{"compound": "B7NP6", "space_group": "I-4m2", "system": "-1.2% uniaxial strain along [001]", "method": "MGGAC", "calculated band gap [eV]": 1.06}
{"compound": "TlSbF4", "space_group": "C2", "system": "biaxially strained by -1% in the (001) plane", "method": "HISS", "calculated band gap [eV]": 5.89}
{"compound": "TeN2", "space_group": "Fd-3m", "system": "using the WN2 cell parameters", "method": "HSE06", "calculated band gap [eV]": 0.67}
{"compound": "CsAuHgTe2", "space_group": "Cmme", "method": "r2SCAN", "calculated band gap [eV]": 1.03}
{"compound": "PbAg2S2", "space_group": "P-3m1", "system": "using the BaAg2S2 cell parameters", "method": "M08-SO", "calculated band gap [eV]": 2.94}
{"compound": "InAl3P3As", "space_group": "Pmm2", "system": "using the GaAl3P3As cell parameters", "method": "HSE06", "calculated band gap [eV]": 1.95}
{"compound": "Nb5Ni", "space_group": "Cmmm", "system": "biaxially strained by +2% in the (001) plane", "method": "HSE06", "calculated band gap [eV]": 0.00}
{"compound": "BaIn2SnO6", "space_group": "R3", "method": "HSE06", "calculated band gap [eV]": 2.66}
{"compound": "TaWMoP3", "space_group": "R3", "method": "HSE06", "calculated band gap [eV]": 0.00}
{"compound": "CGe", "space_group": "Pmm2", "method": "PBEsol", "calculated band gap [eV]": 0.00}
{"compound": "BaLaCuS4", "space_group": "I4mm", "method": "HSE06", "calculated band gap [eV]": 0.00}
{"compound": "VRh3", "space_group": "Pm-3m", "method": "HISS", "calculated band gap [eV]": 0.00}